Calculated properties

## tetragonal W₄N₃ in #139
DFT (r2SCAN) results
remark: doubtful: it includes the strain energy of another functional's geometry
ΔHf: 0.04 eV per atom

## Cd2Sn2S3Te in P3m1
optB88-vdW results
ΔHf: -0.50 eV per atom

## orthorhombic barium metatitanate
PW91 results
ΔHf: -3.31 eV per atom
experimental value: BaTiO3 (α): formation enthalpy = -1651.8 kJ/mol (298 K)

## YGa3Al4N8 in Cm
DFT (PBEsol) results
ΔHf: -1.10 eV per atom